formula & space group & system & method & remark & surface energy γ [J/m2] \\
\hline
Sc2MnNiO6 & P21/c & (010) surface, 10.7 Å film & PET-OMat-S (machine-learned potential) & not the ground state & 1.49 \\
Ba2GaSnAs & P21/m & (010) surface, 9.2 Å film & PBEsol & - & 0.67 \\
Cu2ZnGeS2Se2 & Pmn21 & (010) surface, 13.2 Å film & SevenNet-l3i5 (machine-learned potential) & - & 0.11 \\
trigonal tin ditelluride(11-20) surface & P-3m1, no. 164 & 10.7 Å film & PET-OMat-S (machine-learned potential) & - & 0.24 \\